Computed values

At the ωB97M-V/SMD//B3LYP-D4 level, the second intermediate in the aqueous cleavage of the Si-Si bond of SiH(OSiH3)(SiH3)-SiH3 (a cluster model of silicon's native oxide) by water (helped by H3PO4) (3 further explicit waters, etchant at 1 mol/L, associative path; at this point: with the bond broken and a new group on the center) shows an intrinsic atomic orbital charge on the central Si of 1.16 e and an intrinsic atomic orbital charge on the leaving Si of -0.23 e.
According to DFT (r2SCAN), a single Sb impurity in organosilicate low-k glass (SiCOH) with one methyl group for each three Si (q = 0, average of the lowest-energy sites of the cells) (remark: this method missed its lab check; the glass is a bond-switching model) has a distance from Sb to its nearest atom of 2.17 Å.
At the r2SCAN+rVV10 level, a shorted capacitor of tetragonal (P42/nmc) Hf0.5Zr0.5O2 (100) between RuAl(110) electrodes (8 cation planes thick, ordered alloy, clamped to the polar phase's lattice, pseudocubic indices, fourfold axis in the plane along the polar phase's long axis, CsCl-type RuAl strained to fit the film, abrupt single-domain model, at the narrower of its two interfaces) (remark: not checked against measurements) shows an areal density of contacts from the film's Zr to the electrode's Ru of 6.3 per nm², a shortest length of contacts from the film's Zr to the electrode's Ru of 2.71 Å, a mean length of contacts from the film's Zr to the electrode's Ru of 3.01 Å, an areal density of contacts from the film's Hf to the electrode's Ru of 8.8 per nm², a shortest length of contacts from the film's Hf to the electrode's Ru of 2.86 Å and a mean length of contacts from the film's Hf to the electrode's Ru of 3.31 Å.
At the r2SCAN+rVV10 level, ZrO2 in the tetragonal P42/nmc phase with 3.12% barium and 3.12% tungsten substitution on the cation sublattice (stress-free, Zr30BaWO64 SQS supercell, one configuration) shows an effective coordination number of Ba of 7.9, a mean bond length of Ba of 2.529 Å, an effective coordination number of Zr of 6.4, a mean bond length of Zr of 2.146 Å, an effective coordination number of W of 4.4 and a mean bond length of W of 1.841 Å.
At the r2SCAN+rVV10 level, Ce-substituted Pbca ZrO2 (antipolar orthorhombic), Ce/(all cations) = 6.25% (in-plane lattice fixed to the polar phase's (001) plane at +3% biaxial strain, most stable orientation of this phase, one Zr30Ce2O64 special quasirandom structure) shows a volume per cation site of 35.20 Å³ and a mean in-plane stress (positive if tensile) of 10.6 GPa.
At the LAK on r2SCAN geometries level, a Ga atom (bonded to 5 O; 3.64 Å from the defect) at interstitial H (charge -1; as a hydroxyl; nearest metals Ga at 2.4 Å, Ga at 2.6 Å, Ga at 3.0 Å, Ga at 3.4 Å and Ga at 3.4 Å) in amorphous Ga2O3 (remark: such values missed their lab check; a learned potential made the glass; metals trap two of the electrons; includes a lasting rearrangement of the glass) shows a quadrupole coupling C_Q of ⁷¹Ga of -9.7 MHz.
At the HSE06-D3(BJ)//r2SCAN+rVV10 level, the ligand transfer F* + TiBr4 → Br* + TiFBr3, which hands Br to a top Zr atom (originally bonded to 6 F) on β-ZrF4(100) surface (A = 1.54 nm² per surface cell) (remark: not checked against measurements) shows an adsorption energy before reaction (negative if bound) of -0.94 eV, a reaction energy (from the separated reactants to the separated products) of 0.06 eV, a reaction energy (from the separated reactants to the adsorbed products, before desorption) of -0.83 eV and a desorption energy of the gaseous product of 0.88 eV.
At the PBEsol on HSE06 geometries level, La on Al's site next to Mg on Al's site in alpha-Al2O3 in R-3c (charge 0, spin 1/2, about C1 symmetry, nucleus: O with 3 Al at 1.86 to 1.97 Å, 1 O at 2.12 Å and 1 Mg at 2.27 Å, with the most spin) shows an isotropic ¹⁷O hyperfine coupling a of -37.9 MHz, an axial ¹⁷O hyperfine coupling b (A∥ = a + 2b) of -62.3 MHz, a quadrupole coupling eQVzz/h of ¹⁷O of -5.05 MHz and a net spin on the atom (in its Voronoi cell) of 0.388 electrons.
At the rev-vdW-DF2//r2SCAN+rVV10 level, the reaction O-Al(OiPr)2* + H2O → O-Al(OH)(OiPr)* + iPrOH (co-reactant's ligand exchange; following O-H* + Al(OiPr)3 → O-Al(OiPr)2* + iPrOH; the grafted Al is bonded to one O and one OH of the surface) on α-cristobalite SiO2(101) with 4.9 single silanols per nm² (1.63 nm² cell) (remark: r2SCAN+rVV10 missed its lab check on barriers) shows an activation barrier (from the adsorbed state) of 0.30 eV, a transition-state energy (relative to the separated reactants) of -0.74 eV and a reverse barrier (from the adsorbed products) of 0.09 eV.
At the rev-vdW-DF2 level, the surface step AlH2(N(CH3)3)* → AlH(N(CH3)3)* + H* on the Al-terminated NiAl(100) surface (remark: this method missed its lab check) shows an activation barrier from the adsorbed reactant of 0.32 eV.
At the DFT-LDA level, α-In2Se3-type monolayer Ga2S2Se (S-Ga-Se-Ga-S, bottom to top) (with sixfold metals and the middle anion centred (AbCaB), on the polar form's lattice) (remark: not checked against measurements; the gap closes away from the polar form, so it's sensitive to the k-mesh) shows an energy relative to the polar form of 202.07 meV per 5-atom cell.
At the CCSD(T)//ωB97X-D3(BJ) level, gas-phase ligand exchange between ZrF4 and SiCl4 to form ZrClF3 and SiCl3F (remark: not checked against measurements) shows a reaction enthalpy at 298 K of -33.7 kJ/mol.
At the RPBE//r2SCAN+rVV10 level, the reaction SiCl3* → SiCl2* + Cl* (further dissociation; following Si2Cl6 → SiCl3* + SiCl3*; the grafted Si is bonded to one N of the surface; SiCl3 = trichlorosilyl) on bare β-Si3N4(0001) (1.50 nm² cell) (remark: not checked against measurements; the starting surface has a lower form) shows a reaction energy (to the product, at the best site found) of -0.73 eV.
At the ωB97X-D3(BJ) level, gaseous Fe(OAc)3⁻ (quintet, anion of: tris(acetato)iron) shows a shortest Fe-O distance (center to ligand) of 2.087 Å, a longest Fe-O distance (center to ligand) of 2.331 Å, a smallest O-Fe-O angle of 60 degrees and a largest O-Fe-O angle of 157 degrees.
At the HSE06 ΔSCF on r2SCAN geometries level, a defect pair of interstitial oxygen and magnesium substituting for silicon in 4H-carborundum in P63mc, No. 186 (4H polytype, charge -2, on the Si site with 4 C at 1.88 to 1.89 Å and the C site with 4 Si at 1.88 to 1.90 Å, atom: Mg with 1 O at 1.89 Å and 4 C at 2.06 to 2.18 Å, part of the defect) (remark: such values missed their lab check, which had only other elements; the frozen core may make Mg's shifts 10 to 20% too large) shows a core-level Mg 2p binding-energy shift (relative to Mg on Si's site at charge -2) of 0.23 eV.
At the RPBE + transition-state theory with a kT/h prefactor level, O vacancy near the amorphous SiO2/amorphous InGaZnO4 interface (model 2) (0.5 Å into the amorphous InGaZnO4 from interface 2, total charge 0, reaction: the O vacancy + H2 → 2 H on its cations) (remark: one path at one site in one model; not checked against measurements) shows a log10 of the zero-point-corrected forward rate per second (at 125 °C) of -2.8, a log10 of the zero-point-corrected forward rate per second (at 400 °C) of 3.8, a log10 of the zero-point-corrected reverse rate per second (at 125 °C) of -13.9 and a log10 of the zero-point-corrected reverse rate per second (at 400 °C) of -2.7.
According to optB86b-vdW on r2SCAN geometries, scandium substituting for tantalum in trigonal tantalum heminitride in P-31m, No. 162 (chemical potentials bounded by the elemental phases or spontaneous vacancy formation, competing compounds not considered) (remark: not checked against measurements) has a solution energy (Ta-rich, Sc from bulk Sc) of -0.88 eV and a solution energy (N-rich, Sc from bulk Sc) of -2.42 eV.
At the LAK on r2SCAN geometries level, a Ga atom (bonded to 4 O; 2.56 Å from the defect) at interstitial H (charge +1; as a hydroxyl; nearest metals Zn at 2.5 Å, Ga at 2.6 Å, In at 2.6 Å, In at 2.7 Å and In at 2.7 Å) in amorphous indium gallium zinc oxide with an atomic ratio of In:Ga:Zn = 2:3:1 (remark: such values missed their lab check; a learned potential made the glass) shows a quadrupole coupling C_Q of ⁷¹Ga of -17.0 MHz.
According to RPBE//rev-vdW-DF2, the loss of one H atom from adsorbed Ir(CH2CHCH2)(CO)3 to the Ir(211) surface, leaving Ir(CH2CCH2)(CO)3* and H*, at an oxygen precoverage of 7.7 atoms per nm² (lateral cell area: 1.82 nm²) (remark: the barrier may be too high, as the path starts above the reactants' lowest state) has an energy of the transition state relative to the gas-phase reactant of 1.56 eV and an energy of the transition state less that on the clean surface, both relative to the gas of 3.24 eV.
At the r2SCAN+rVV10 level, a surface Al atom (bonded to 9 Al, and to Cu of the adsorbate; 0.1 Å below the adsorbate-free surface's top heavy atom; one of 3 alike) beside the adsorbed product of the step Cu(acac)2 → Cu(acac)* + acac* on bare Al(111) (coverage 0.91 per nm²) (remark: the product may have lower forms) shows a shortest bond length Al-Al of 2.73 Å, a longest bond length Al-Al of 3.00 Å and a bond length Al-Cu (to the adsorbate) of 2.40 Å.
According to HSE06 ΔSCF on r2SCAN geometries, an O atom (neighbours Ga at 1.84 Å (which has 4 O), Ga at 1.88 Å (5 O), Ga at 1.93 Å (5 O)) in amorphous Ga-Zn-O with Ga:Zn = 5:1 (quenched structure 8, no defects) (remark: not checked against measurements; a learned potential made the glass) has a core-level O 1s binding-energy shift (relative to its element's mean in the defect-free film) of -0.21 eV.
At the LAK on r2SCAN geometries level, an In atom (bonded to 6 O and 1 H; to 6 O without the defect; 2.11 Å from the defect) at interstitial H (charge -1; as H on metal; nearest metals Zn at 1.7 Å, In at 2.1 Å, In at 2.2 Å, In at 3.0 Å and In at 3.0 Å) in amorphous In-Zn oxide (In:Zn = 2:1) (remark: such values missed their lab check, which had only other elements; a learned potential made the glass; usually not the lowest form at this charge; the sign means little, as η is near 1) shows a quadrupole coupling C_Q of ¹¹⁵In of 103 MHz.
At the r2SCAN with half a core hole level, an O atom (neighbours Ga at 1.83 Å (which has 4 O), Ga at 1.93 Å (4 O), Ga at 1.97 Å (4 O); 2.11 Å from the defect) at an O vacancy (charge +2; the missing O was bonded to 2 Ga and 1 Zn; nearest metals Ga at 1.8 Å, Zn at 2.5 Å, Ga at 2.6 Å, Ga at 2.7 Å and Ga at 3.4 Å) in amorphous Ga-Zn oxide (Ga:Zn = 1:1) (1 eV broadening, energy scale calibrated to ZnO's measured peak) (remark: not checked against measurements; a learned potential made the glass; includes a lasting rearrangement of the glass) shows a peak cross-section of the O K-edge absorption (1st of 2 peaks) of 1.08 Mb and a peak cross-section of the O K-edge absorption (2nd of 2 peaks) of 1.17 Mb.
According to TASK on r2SCAN geometries, α-Ga2O3 (R-3c) with Ce at 6.25% of the Ga positions and a dopant density of 2.6 × 10²¹ /cm³ (periodically doped with neutral impurities, r2SCAN cell parameters from before doping, excluding SOC) (remark: not checked against measurements; dopant states pin the Fermi level, so the carrier count is an estimate) has a shift of the conduction band edge on doping (aligned at the host's cores) of 0.225 eV, a spectral weight kept by the conduction band edge of 78 %, a share of the conduction band edge on Ce of 4.6 % and a spin splitting of the conduction band edge (minority minus majority) of 0.028 eV.
According to DFT (r2SCAN), an O atom (bonded to 4 In at 2.11 to 2.25 Å) in amorphous In-Zn oxide (In:Zn = 5:1) (defect-free, quenched sample 7) (remark: such values missed their lab check; a learned potential made the glass) has a quadrupole coupling C_Q of ¹⁷O of 2.08 MHz and a field-gradient asymmetry η of 0.67.
According to rev-vdW-DF2 with spin-orbit coupling, a BP/WSSe heterobilayer (BP above, WSSe ordered S–W–Se bottom to top) in the AbA Ca stacking (bottom-up stacking notation, uppercase anions, strained into a commensurate 1×1 cell) (remark: not checked against measurements) has a valence band maximum relative to the vacuum above (at K) of -4.886 eV, a share of the valence band maximum on layer 1 from the bottom of 92 %, a share of the valence band maximum on layer 2 from the bottom of 8 %, a conduction band minimum relative to the vacuum above (at K) of -4.385 eV, a share of the conduction band minimum on layer 1 from the bottom of 5 % and a share of the conduction band minimum on layer 2 from the bottom of 95 %.
At the r2SCAN+rVV10 level, a slab model of the orthorhombic Pca21 HfO2 (111) surface (free-standing, 5 cation layers) (P ∥ c, 1×2 cell, 1 O²⁻ moved (P− face → P+ face) per 90 Å²) (remark: not checked against measurements) shows a change from the bulk in the spacing between cation layers 1 and 2 (counted from the polarization's positive face) of -0.6 % and a change from the bulk in the spacing between cation layers 2 and 3 (counted from the polarization's positive face) of -0.3 %.
At the DFT (r2SCAN) level, an In atom (with a share of the trapped electrons; neighbours O at 2.10, 2.18, 2.21 and 2.39 Å; nearest metal In at 2.92 Å; 1.88 Å from the defect) at an O vacancy (charge 0; the missing O was bonded to 4 In; nearest metals In at 1.9 Å, In at 2.2 Å, In at 2.3 Å, In at 2.7 Å and In at 3.9 Å) in amorphous indium gallium zinc oxide with an atomic ratio of In:Ga:Zn = 4:1:1 (remark: such values missed their lab check, which had only other elements; a learned potential made the glass; the sign means little, as η is near 1) shows a quadrupole coupling C_Q of ¹¹⁵In of 169 MHz and a field-gradient asymmetry η of 0.95.
According to RPBE, cubic boron monoarsenide in F-43m, No. 216 (stretched along [100] with all other stress components relaxed to a constant 2 GPa hydrostatic tension, stress and strain in excess of their hydrostatic values) has a true tensile stress (at 30% tensile strain) of 42.4 GPa, a true tensile stress (at 32.5% tensile strain) of 42.3 GPa, a true tensile stress (at 35% tensile strain) of 41.8 GPa and a true tensile stress (at 37.5% tensile strain) of 40.9 GPa.
At the TASK level, a C vacancy with added H near the interface of nitrided SiO2 on the polar faces of 4H-SiC (4H-SiC (0001) Si-face/SiO2 after nitridation, interface 1, 3.8 Å into the 4H-SiC) (remark: one site in one model; the passivant doesn't stay bonded at the defect; the defect moves or rebonds away from this site; the same calculation in HSE06 missed its lab check) shows a transition level above valence band of 4H-SiC (0/-1) of 2.11 eV.
According to r2SCAN-D4/SMD//B3LYP-D4, the aqueous cleavage of the Si-N bond of Si(NH2)F2-N(SiH3)2 (a cluster model of silicon nitride) by two HF (3 further explicit waters, etchant at 1 mol/L, its parts already together, associative path) (remark: this method missed its lab check) has a Gibbs energy of the reactant complex relative to the separated reactants (25 °C) of 31.3 kJ/mol, a Gibbs energy of the first intermediate relative to the separated reactants (adduct, 25 °C) of -36.8 kJ/mol, a Gibbs energy of the second transition state relative to the separated reactants (Si-F forms and H transfer, 25 °C) of -30.0 kJ/mol, a Gibbs energy of the second intermediate relative to the separated reactants (adduct, 25 °C) of -62.6 kJ/mol, a Gibbs energy of the third transition state relative to the separated reactants (2 H transfers, 25 °C) of -56.3 kJ/mol and a Gibbs energy of the third intermediate relative to the separated reactants (adduct, 25 °C) of -97.6 kJ/mol.
At the r2SCAN with HSE06 band edges level, cobalt substituting for aluminum in monoclinic Al7BN8 in Cm, No. 8 (ordered-alloy cell, site 4b, N coordination number 4, mean interatomic distance to these N atoms 1.90 Å) (remark: a further charge may be stable; this method missed its lab check) shows a highest stable charge of 3 e and a lowest stable charge of -2 e.